Simulation summary

Task: estimate the r2SCAN molecular dynamics result for the recoil ejection of CuF from the surface of initially bare Cu(111), then modified (added F: 1.5 per nm²) (kick along the outward normal to the group CuF as a whole with ligands that it shared with its neighbours, which has 9 Cu-Cu and 2 F-Cu bonds to the surface and whose Cu lies 1.40 Å below the highest atom, 0.66 nm² cell at 0 K, one trajectory after a recoil of 5.423 eV) (remark: may be off, as the trajectory didn't conserve energy well).
Answer: greatest force pulling the CuF back 1.73 eV/Å, rise of the CuF at the greatest force 0.790 Å, angle of its flight from the normal (as the CuF comes clear) 6 degrees, kinetic energy of its lateral motion (as the CuF comes clear) 0.01 eV, kinetic energy of its rotation and vibration (as the CuF comes clear) 0.08 eV and kinetic energy of the slab (as the CuF comes clear) 0.29 eV